Calculated properties

Within revPBE, Mo substituting for W in W (Im-3m) (1 in 32) is found to have a mean density of states in a window of roughly ±0.4 eV centred on EF of 0.469 states/eV per atom.
A neutral Se vacancy (Vac_{Se}) (3-fold site) in Nb4VSe8 (No. 194) (26-atom cell) was studied in GGA-PBEsol, where its mean density of states in a window of roughly ±0.4 eV centred on EF equals 0.457 states/eV per atom, its spin polarisation of the electronic states near the Fermi level equals 22.93 %, its total spin moment per cell equals 4.292 μ_B and its highest spin moment of any atom equals 1.647 μ_B.
α-Ta5Si3 was studied in r²SCAN, where its mean density of states in a window of roughly ±0.4 eV centred on EF equals 0.330 states/eV per atom.
Within r²SCAN, a two-dimensional (2D) nanosheet of MoReS4 is found to have a mean density of states in a window of roughly ±0.4 eV centred on EF of 0.394 states/eV per atom.
Within optB86b-vdW, a Co substitutional on Fe (Co_{Fe}) (site 2 of 3) in NiFe (No. 5) (16.7% Co) is found to have a mean density of states in a window of roughly ±0.4 eV centred on EF of 1.049 states/eV per atom, a spin polarisation of the electronic states near the Fermi level of -44.60 %, a total spin moment per cell of 18.05 μ_B and a highest spin moment of any atom of 2.580 μ_B.
Within GFN1-xTB (tight binding), a neutral Sn vacancy (V_{Sn}) in ordered Sn0.125Si0.375Ge0.5 (No. 160) (32-atom cell) is found to have a mean density of states in a window of roughly ±0.4 eV centred on EF of 0.285 states/eV per atom.
Ti6CP5 (No. 10) was studied in LDA, where its mean density of states in a window of roughly ±0.4 eV centred on EF equals 0.555 states/eV per atom.
PtNiSi2 (No. 31) was studied in PW91, where its mean density of states in a window of roughly ±0.4 eV centred on EF equals 0.295 states/eV per atom.
Ge5Sn (No. 156) was studied in GGA-PBEsol, where its mean density of states in a window of roughly ±0.4 eV centred on EF equals 0.084 states/eV per atom.
Within LDA, a sheet of CrMoAs2I2 (remark: doubtful: the cells may differ in a second way, such as a distortion that only some of them made, so their differences needn't come from the stated change) is found to have a mean density of states in a window of roughly ±0.4 eV centred on EF of 0.537 states/eV per atom, a spin polarisation of the electronic states near the Fermi level of 10.74 % and a highest spin moment of any atom of 2.490 μ_B.
A neutral Mg antisite on the Pb site (Mg_{Pb}) in Mg2Pb (No. 164) (27-atom cell) was studied in GGA-PBEsol, where its mean density of states in a window of roughly ±0.4 eV centred on EF equals 0.416 states/eV per atom.
Within optB88-vdW, NbMoCN (No. 156) is found to have a mean density of states in a window of roughly ±0.4 eV centred on EF of 0.317 states/eV per atom.
Zn substituting for Au (site 2 of 3) in Au5CuSn6 (P-3m1) (20% Zn) was studied in GGA-PBE, where its mean density of states in a window of roughly ±0.4 eV centred on EF equals 0.357 states/eV per atom.
Within r²SCAN, a neutral C antisite on the Ge site (C_{Ge}) in Si3CGe2 (No. 119) (30-atom cell) is found to have a mean density of states in a window of roughly ±0.4 eV centred on EF of 0.061 states/eV per atom.
Nb2SC MAX phase was studied in GGA-PBE, where its mean density of states in a window of roughly ±0.4 eV centred on EF equals 0.442 states/eV per atom.
Within LDA, a neutral Zr vacancy (V_{Zr}) in ordered Zr0.5Ti0.5H (No. 115) (32-atom cell) is found to have a mean density of states in a window of roughly ±0.4 eV centred on EF of 0.684 states/eV per atom.
Within r²SCAN, MnP-type FeP is found to have a mean density of states in a window of roughly ±0.4 eV centred on EF of 0.159 states/eV per atom and a highest spin moment of any atom of 1.030 μ_B. As measured, it has an ordered moment of 0.37 μB (for Fe, 4.2 K, Fe II site).
Within GGA-PBEsol, WMoGeSi3 (P4mm) is found to have a mean density of states in a window of roughly ±0.4 eV centred on EF of 0.166 states/eV per atom.
Within r²SCAN, shandite-type Ni3In2S2 is found to have a mean density of states in a window of roughly ±0.4 eV centred on EF of 0.422 states/eV per atom.
An Al substitutional on Sn (Al_{Sn}) (site 1 of 3) in ordered Sn0.25Si0.75 (No. 8) (11.1% Al) was studied in GGA-PBEsol, where its mean density of states in a window of roughly ±0.4 eV centred on EF equals 0.100 states/eV per atom.
The neutral H interstitial (H_{i}) in face-centered cubic Au (27-atom cell) was studied in r²SCAN (remark: doubtful), where its mean density of states in a window of roughly ±0.4 eV centred on EF equals 0.285 states/eV per atom.
Within LAK, a neutral C vacancy (V_{C}) in Hf2NbCN2 (No. 156) (24-atom cell) is found to have a mean density of states in a window of roughly ±0.4 eV centred on EF of 0.300 states/eV per atom.
Within optB88-vdW, a neutral C vacancy (V_{C}) (next to 3 Nb and 3 Ta) in Ta2NbC3 (No. 164) (24-atom cell) is found to have a mean density of states in a window of roughly ±0.4 eV centred on EF of 0.366 states/eV per atom.
Within GGA-PBE, Sn substituting for In (site 3 of 3) in Ag7In3 (P3m1) (16.7% Sn) is found to have a mean density of states in a window of roughly ±0.4 eV centred on EF of 0.320 states/eV per atom.